DFT results

formula	space group	theory	volume per atom [Å³/atom]
Tl$_{3}$MgCl$_{5}$	I4/mcm, tetragonal	r2SCAN+rVV10	27.7